* amorphous In-Ga-Zn oxide (In:Ga:Zn = 4:2:3), 12 O atoms (those within 4 Å of the defect) at an O vacancy (charge +2; the missing O was bonded to 2 In and 2 Zn; nearest metals Zn at 2.3 Å, In at 2.5 Å, Zn at 2.6 Å, In at 3.1 Å and In at 3.3 Å): r2SCAN (remark: not checked against measurements; a learned potential made the glass; without the cell's charged background, about 0.2 eV higher per unit of positive charge) average initial-state O 1s core-level binding energy shift relative to the same atoms in the defect-free structure 0.19 eV
* monolayer NbOCl2 in the NbOI2 structure, with +1% biaxial strain applied, after relaxing an initially polar structure: PBEsol (remark: not checked against measurements) 2D stress along the metal-oxygen chain axis (positive if tensile) 1.08 N/m, 2D stress along the halogen-bridged axis (positive if tensile) 0.72 N/m
* O-vacancy defect near the interface of an amorphous Al2O3 film on amorphous SiO2, 2.6 Å inside amorphous Al2O3 from interface 1, site with 3 bonds to Al, EF set at EV of amorphous Al2O3, exchange with O2 molecules: HISS (remark: one site in one model; a nearby site is lower; a lower state of another sort isn't counted; not converged with the cell's size; a lower structure may be missing; not checked against measurements) formation energy for a defect charge of +2 -1.95 eV
* (101) surface of α-cristobalite SiO2 with a single-silanol density of 4.9 nm⁻², surface O atom (bonded to H and Si, and to Mg of the adsorbate; level with the adsorbate-free surface's top heavy atom) beside the adsorbed product of the step O-Mg(C5H5)* + H2O → O-Mg(OH)* + CpH (earlier: MgCp2 binds at O-H and loses Cp as CpH), surface concentration Γ = 0.61 nm⁻²: r2SCAN+rVV10 (remark: the product may have lower forms) d(O–H) 0.97 Å, d(O–Si) 1.67 Å, surface–adsorbate O–Mg bond length 2.08 Å
* 3-atom Sn nanocluster on Ru(0001) with O occupying 25% of the hcp hollows in a (2×2) superstructure, most stable cluster geometry obtained, surface reaction not included: PBEsol (remark: the same calculation in r2SCAN+rVV10 missed its lab check; the program warned about an electronic state) per-atom atomisation energy of the adsorbed cluster into gas-phase atoms, leaving the clean slab 4.51 eV
* fluorinated monoclinic ZrO2(-111), with 18.0 F per nm², etch step *ZrF5 + HCl(g) → *ZrF5-Cl + H (on 1 O) (HCl splitting its H-Cl bond), computational cell spanning 1.33 nm² in the surface plane: HSE06-D3(BJ)//r2SCAN+rVV10 (remark: not checked against measurements; a surface atom is also pulled from its site; other bonds change too; the product isn't quite the equation's; the surface is metastable, as it has a lower form) energy of reaction (infinitely separated reactants to product) 0.85 eV
* ligand-transfer intermediate in the gas-phase reaction MoOCl3 + AlH(CH3)2 → MoH(O)Cl2 + Al(CH3)2Cl, doublet, with both the old and the new bonds: r2SCAN-D4//ωB97X-D3(BJ) (remark: not checked against measurements) ΔH(298 K) relative to separated reactants -159.5 kJ/mol
* diffusion of the W vacancy along the (211) twin boundary in C11b WSi2: RPBE (remark: not checked against measurements; may depend on the cell's width) defect segregation energy with respect to bulk WSi2 (negative = bound) -0.42 eV